We ran r2SCAN on an In atom (bonded to 4 O; 3.04 Å from the defect) at interstitial H (charge +1; as a hydroxyl; nearest metals Ga at 2.6 Å, Zn at 2.7 Å, In at 2.7 Å, In at 3.0 Å and In at 3.0 Å) in amorphous InGaZnO4 quenched at 270 K/ps (remark: not checked against measurements; a learned potential made the glass; includes a lasting rearrangement of the glass; without the cell's charged background, about 0.2 eV higher per unit of positive charge; with the core hole its sign may differ) and found that its initial-state In 1s binding-energy shift (relative to its element's mean in the defect-free film) is -0.05 eV and its initial-state In 1s binding-energy shift (relative to the same atom without the defect) is -0.11 eV.